First-principles data

When Cs2AgBiBr6 in Fm-3m (4 GPa) is calculated with HSE, the calculated band gap is 1.93 eV. When Cs2AgBiBr6 (elpasolite (double perovskite), Fm-3m) at ambient pressure is measured, the band gap is 2.19 eV (powder, indirect).
We ran DFT-LDA on InGaSSe in P3m1 (+1.5% equibiaxial strain in (0001)) and found that its energy relative to the unstrained cell is 2.901 meV/atom and its mean in-plane stress, positive in tension is 1.319 GPa.
We ran BLYP+D3(BJ) on Ba2MgS2Br2 in I4/mmm and found that its volume is 29.2 Å³/atom.
We ran GGA-PBEsol on Na2TaBiO6 in R3 and found that its calculated smallest direct gap is 1.715 eV.